r²SCAN run on zinc-blende Ge0.5Si0.5, Ir_{Ge} center finished: nearest-neighbour Ir–Si distance, charge state +1 = 2.34 angstrom, off-center distance of the Ir dopant, charge state +1 = 0.05 angstrom, nearest-neighbour Ir–Si distance, charge state 0 = 2.31 angstrom, off-center distance of the Ir dopant, charge state 0 = 0.08 angstrom, nearest-neighbour Ir–Si distance, charge state -1 = 2.28 angstrom, off-center distance of the Ir dopant, charge state -1 = 0.23 angstrom